First-principles data

Within r2SCAN+rVV10, a free-standing (111) film of 5 cation layers cut from cubic P-43m HfO2 (in-plane lattice relaxed, with areas as cut, bare, held to its symmetry) (remark: not checked against measurements; keeps its phase only while its symmetry is held) is found to have an average cation Bader charge in cation layer 1 (counted from the surface with the higher vacuum level) of 2.67 e, an average cation Bader charge in cation layer 2 (counted from the surface with the higher vacuum level) of 2.68 e, an average cation Bader charge in cation layer 3 (counted from the surface with the higher vacuum level) of 2.68 e, an average cation Bader charge in cation layer 4 (counted from the surface with the higher vacuum level) of 2.68 e and an average cation Bader charge in cation layer 5 (counted from the surface with the higher vacuum level) of 2.67 e.
a slab model of the orthorhombic Pca21 ZrO2 (110) surface (free-standing, 8 cation layers) (polar axis along c, 3 O per surface replaced by 2 F each, per 37 Å² cell) was studied in r2SCAN+rVV10 (remark: not checked against measurements; it may have no barrier to the lower form; only metastable), where its average cation Bader charge in cation layer 1 (counted from the surface with the higher vacuum level) equals 2.76 e, its average cation Bader charge in cation layer 2 (counted from the surface with the higher vacuum level) equals 2.71 e, its average cation Bader charge in cation layer 3 (counted from the surface with the higher vacuum level) equals 2.69 e, its average cation Bader charge in cation layer 4 (counted from the surface with the higher vacuum level) equals 2.68 e, its average cation Bader charge in cation layer 5 (counted from the surface with the higher vacuum level) equals 2.68 e and its average cation Bader charge in cation layer 6 (counted from the surface with the higher vacuum level) equals 2.69 e.
an unsupported (101) nanosheet comprising 5 cationic layers of t-Hf0.5Zr0.5O2 (P42/nmc) (layered order with alternate Hf and Zr planes, 3.6 × 3.6 × 5.2 Å reference cell for indices, 1×2 in-plane repeat, no surface passivation) was studied in r2SCAN+rVV10 (remark: not checked against measurements), where its average cation Bader charge in cation layer 1 (counted from the surface with the higher vacuum level) equals 2.66 e, its average cation Bader charge in cation layer 2 (counted from the surface with the higher vacuum level) equals 2.68 e, its average cation Bader charge in cation layer 3 (counted from the surface with the higher vacuum level) equals 2.68 e, its average cation Bader charge in cation layer 4 (counted from the surface with the higher vacuum level) equals 2.68 e and its average cation Bader charge in cation layer 5 (counted from the surface with the higher vacuum level) equals 2.65 e.